Calculations on the (Mn$_{\mathrm{Ga}}$–Li$_{\mathrm{i}}$) defect complex in hexagonal gallium mononitride (charge 0, spin 5/2, about Cs symmetry, nucleus: Ga with 4 N at 1.93 to 1.96 Å, 3.14 Å from the atom with the most spin, mean of 2 alike) with PBEsol on HSE06 geometries (remark: the isotropic part lacks core polarization) yield a Fermi contact term for ⁶⁹Ga of 8.57 MHz and a Ga-69 dipolar hyperfine constant A$_{dip}$ (A∥ = A$_{iso}$ + 2A_dip) of 0.61 MHz.